{"compound": "MnFe4Ga", "space_group": "P3m1", "method": "DFT-r2SCAN", "shear modulus [GPa]": 66, "Young's modulus [GPa]": 171}